Calculated properties

- amorphous oxide with a metal composition of In:Ga:Zn = 10:1:1, In atom (neighbours O at 2.10, 2.11, 2.15, 2.27 and 2.34 Å; H at 1.89 Å; nearest metal Zn at 2.93 Å; 1.89 Å from the defect) at interstitial H (charge -1; as H on metal; nearest metals In at 1.9 Å, In at 1.9 Å, In at 2.4 Å, Zn at 2.7 Å and In at 3.0 Å): HSE06 on r2SCAN geometries (remark: such values missed their lab check, which had only other elements; a learned potential made the glass; usually not the lowest form at this charge) ¹¹⁵In C_Q 279 MHz, EFG asymmetry parameter η 0.34
- gas-phase protolysis Ru(C2H5)Cp(CO)2 + HI → RuCpI(CO)2 + C2H6: ωB97M-V//ωB97X-D3(BJ) transmission coefficient κ (Eckart tunneling, highest TS, 100 °C) 3.1, transmission coefficient κ (Eckart tunneling, highest TS, 200 °C) 1.9, transmission coefficient κ (Eckart tunneling, highest TS, 300 °C) 1.5, transmission coefficient κ (Eckart tunneling, highest TS, 400 °C) 1.4
- CuAl2 (I4/mcm), interstitial C (C_i) diffusion, slowest diffusion direction, parallel to the (001) plane: PBEsol + harmonic transition-state theory on rescaled r2SCAN geometries and vibrations (remark: not checked against measurements) log₁₀ D (D in m²/s) at 100 °C -30.9, log₁₀ D (D in m²/s) at 400 °C -19.6, log₁₀ D (D in m²/s) at 800 °C -14.4, effective activation energy of diffusivity, −kB d(ln D)/d(1/T), at 400 °C 1.87 eV, log10 D0 (D0 in m²/s, T = 400 °C) -5.6
- Ru (P63/mmc), Rh solute atom at an Ru lattice site, coherent TB on (10-12),: r²SCAN (remark: not checked against measurements) segregation energy at the smaller site in the fault plane (negative = bound) 0.037 eV, segregation energy at the lowest-energy site near the fault (negative = bound) -0.083 eV
- first transition state in the aqueous cleavage of the Si-O bond of Si(OSiH3)2(CH3)-OSiH3 (a cluster model of a low-k organosilicate) by NH2OH (by its O), 3 further explicit waters, etchant at 1 mol/L, associative path; at this point: Si-O forms: ωB97M-V/SMD//B3LYP-D4 Wiberg bond index of the Si–O bond to the leaving group 0.63, IAO charge on the central Si atom 1.77 e, IAO partial charge of the leaving oxygen atom -1.01 e, Wiberg bond index of the forming Si–O bond 0.19
- SiI3N(C(CH3)(NCH(CH3)2))(CH(CH3)2) on the Co/Si-terminated CoSi(100) surface: rev-vdW-DF2 (remark: an adsorbate has partly split; a lower, chelated state may have been missed) change in zero-point vibrational energy (ZPVE) upon adsorption -0.05 eV, net charge of the adsorbed species by Bader analysis -0.43 e, ΔΦ (after minus before adsorption) at one adsorbate per 1.56 nm² -0.41 eV, highest unscaled harmonic adsorbate frequency ω_max 3057 1/cm
- L10 TiGa: PBEsol + Boltzmann transport (remark: the same calculation in r2SCAN missed its lab check) ρa(295 K), phonon-limited 12.2 μΩ-cm, ρph along the c axis at 295 K 27.6 μΩ-cm, direction-averaged phonon-limited resistivity at 295 K 15.0 μΩ-cm
- monoclinic ZrO2 (P21/c), interstitial Zr, charge +1, spin 1/2, about C1 symmetry, nucleus: O with 4 Zr at 2.14 to 2.24 Å, 2.16 Å from the atom with the most spin: r2SCAN on HSE06 geometries (remark: in a test radical the isotropic part was over 25% off the all-electron value) isotropic hyperfine parameter a for ¹⁷O -1.41 MHz, oxygen-17 anisotropic hyperfine constant b, defined by A∥ = a + 2b -3.77 MHz
- gas-phase ion-pair formation e⁻ + AlMe(SH) → AlMe⁺ + SH⁻ + e⁻: ωB97M-V//ωB97X-D3(BJ) (remark: not checked against measurements) Eth (thermochemical, 0 K) 7.91 eV
- α-AlF3 (11-20), reaction Al* + 3 F* + SiH4(g) → Al vacancy + AlHF2(g) + SiH3F(g) at a top Al atom (originally bonded to 5 F), lateral cell area of 1.39 nm²: r2SCAN+rVV10 (remark: this method missed its lab check on which materials etch) energy change of the overall reaction per etched atom 4.75 eV
- clean Cu(111), reaction Si(nBu)(OH)3 → Si(nBu)(OH)2* + OH* (Si(nBu)(OH)3 = butyltrihydroxysilane), supercell area 0.88 nm², p_gas = 10 Pa: transition-state theory on optB88-vdW//r2SCAN+rVV10 (remark: r2SCAN+rVV10 missed its lab check on sticking probabilities; crowded by its periodic images; with estimated vibrations) lg(k/s⁻¹) for the reaction starting from the adsorbed state, 250 °C -0.4
- Si–N bond cleavage in SiH2(NH2)–NHSiH3 (cluster model of H-rich nitride or polysilazane) by HF in aqueous solution, 3 extra explicit H2O, [etchant] = 1 M, second alternative to the lowest path found, associative: LC-ωPBE-D3(BJ)/SMD//B3LYP-D4 (remark: this method missed its lab check; ωB97M-V's Si-N barriers are far below those from measured etch rates) Gibbs free energy barrier at 25 °C (largest rise from the reactants or any preceding minimum) 74.1 kJ/mol
- the reaction H2O* + O* → 2 OH* on Si-terminated C49-TiSi2(021) (axes a < c < b): harmonic transition-state theory on r2SCAN+rVV10//rev-vdW-DF2 (remark: the same calculation in rev-vdW-DF2 missed its lab check on barriers) base-10 logarithm of the per-site forward rate constant in s⁻¹ at 200 °C and unit coverages 13.0, base-10 logarithm of the per-site forward rate constant in s⁻¹ at 300 °C and unit coverages 12.8, base-10 logarithm of the per-site forward rate constant in s⁻¹ at 400 °C and unit coverages 12.7, log10 of the reverse rate constant in s⁻¹ at 300 °C, per site at unit coverages 3.3
- alpha-Al2O3 (R-3c), Si on Al's site, charge -1, C3 symmetry, atom: the defect's Si, with 3 O as neighbours: RPBE at r2SCAN's lattice highest single-atom vibrational wavenumber with all other atoms frozen 540 1/cm
- diamond cubic Si (Fd-3m), Nb on Si's site, charge +1, atom: Si with 3 Si at 2.42 Å and 1 Nb at 2.77 Å, 2.8 Å from the defect: r2SCAN ΔSCF (remark: such values missed their lab check; one k-point can split like atoms by about 0.3 eV; the frozen core may make Si's shifts 10 to 20% too large) Si 2p core-level shift (CLS) referenced to the ideal bulk crystal 0.22 eV, Si 2p BE shift due to initial-state effects, relative to the perfect lattice 0.36 eV, core-hole screening component of the silicon 2p XPS chemical shift vs. the defect-free crystal -0.14 eV
- Ge-substituted rutile TiO2 (1 Ge_Ti per 8-f.u. cell), (001) film, +2% epitaxial strain, P1 phase, parent rutile axes a ≤ b: GGA-PBEsol (remark: not checked against measurements) unit-cell edge length a 4.667 Å, b-axis lattice constant 4.667 Å, cell parameter along the c axis 2.904 Å, volume per f.u. 31.63 Å³, greatest deviation of any interaxial angle from 90° 0.3 deg
- nickel-doped Hf0.5Zr0.5O2 in the polar Pca2_1 phase, Ni on 6.25% of cation sites with compensating V_O on 3.12% of O sites, zero stress, one Hf15Zr15Ni2O62 special quasirandom structure (SQS): r²SCAN ⟨ε^S⟩, static relative permittivity 23.4, static dielectric constant along the long a axis at fixed strain 20.1, static relative permittivity εr along the b axis at constant strain 24.3, εc at fixed strain (static, polar axis) 25.9
- amorphous oxide with a metal composition of In:Ga:Zn = 2:1:1, Ga atom (bonded to 4 O; 3.47 Å from the defect) at interstitial H (charge +1; as a hydroxyl; nearest metals In at 2.7 Å, In at 2.7 Å, In at 2.8 Å, In at 3.2 Å and Ga at 3.4 Å): r²SCAN (remark: not checked against measurements; a learned potential made the glass; without the cell's charged background, about 0.2 eV higher per unit of positive charge; with the core hole its sign may differ) initial-state chemical shift of the Ga 1s binding energy from its mean in the defect-free film 0.18 eV, defect-induced initial-state shift in the Ga 1s binding energy of the same atom 0.06 eV
- Ti (P63/mmc), interstitial Co (Co_i) diffusion: r²SCAN (remark: not checked against measurements; a lower path may be missing; activation energies built on it missed their lab check) diffusion barrier along [001] 0.14 eV, Em (3D), upper bound 0.20 eV
- am-Ga2O3, Ga atom (bonded to 4 O at 1.80 to 1.85 Å), pristine, quenched model 2: LAK on r2SCAN geometries (remark: such values missed their lab check; a learned potential made the glass) ⁷¹Ga quadrupolar coupling constant C_Q 19.5 MHz
- hcp Co, Mo_Co–v_Co center, in the lowest-lying minimum on its diffusion path: GGA-PBEsol (remark: a rival form or path lies close; the same calculation in RPBE missed its lab check) Ω_rel -1.0 Å³
- gaseous IrF2Cl2, name: dichlorodifluoroiridium: ωB97M-V without VV10//ωB97X-D3(BJ) (remark: not checked against measurements) isotropic static electronic polarizability 11.8 Å³
- amorphous Si3N4 with surface densities of 4.3 NH2 and 4.3 NH per nm², reaction N-H* + HBpin → N-B(pin)* + H2 (HBpin = pinacolborane), lateral cell area: 1.16 nm²: HSE06-D3(BJ)//r2SCAN+rVV10 (remark: r2SCAN+rVV10 missed its lab check on barriers; its edge-sharing tetrahedra may be unusually reactive; one patch of a glass that a learned potential made; the slab has a lower form) ETS − EIS, with the adsorbed state as initial state (IS) 1.04 eV, transition-state energy relative to the separated reactants 0.02 eV
- a-In-Ga-O (cation ratio In:Ga = 1:1), O atom (bonded to 4 In; 3.32 Å from the defect) at interstitial H (charge +1; as a hydroxyl; nearest metals Ga at 2.5 Å, Ga at 2.7 Å, In at 2.7 Å, In at 2.7 Å and Ga at 2.8 Å): r²SCAN (remark: such values missed their lab check; a learned potential made the glass) NQCC C_Q for ¹⁷O 1.74 MHz, EFG asymmetry parameter η 0.45